Simulation summary

PBEsol gives NaScO₂ (R3̄m) (at 12 GPa) (remark: without LO-TO splitting) an ω_max(Γ) of 759 1/cm. vdW-DF gives IrPdO₄ (Cmmm) a net spin moment of 0.1 μ_B/atom. LDA gives Ru₅Ni (P6̄m2) (at 20 GPa) a cell volume per atom of 12 Å3/atom. r2SCAN predicts that Ba2MgS2I2 (I4/mmm) has a cell volume per atom of 32 Å3/atom. GFN1-xTB (tight binding) gives Ga₃AlP₄ (Cm) a cell volume per atom of 23 Å3/atom. HSE06 predicts that CaLa₂PtN (P4/mmm) has a computed energy gap of 0.0 eV. HISS predicts that BaCa₃Zn₂ (P4mm) has a computed energy gap of 0.0 eV. PET-OMAD-S (machine-learned potential) gives La₂AgZn₃ (P6̄m2) (remark: doubtful: it relaxed to a cell whose proportions differ from the given one's by over 8%) a bulk modulus B of 56 GPa. PBEsol predicts that CuIn₃P₂Se₂ (P4̄m2) has a bulk modulus B of 64 GPa. In experiments on Sc2S3 (Fddd), the band gap is 2.78 eV. SCAN+rVV10 predicts that Sc2S3 (R-3) has a computed energy gap of 1.8 eV. r2SCAN predicts that Sc4Au3In (R-3m) (at 3 GPa) has a lattice parameter a of 4.797 angstrom, a c-axis lattice parameter of 23.53 angstrom, a ρ_calc of 9.410 g cm⁻³ and an average nearest-neighbour interatomic distance of 2.861 angstrom. HSE06 predicts that K₄H₂ClBr (P2/m) (at 8 GPa) has a computed minimum direct energy gap of 5.510 eV.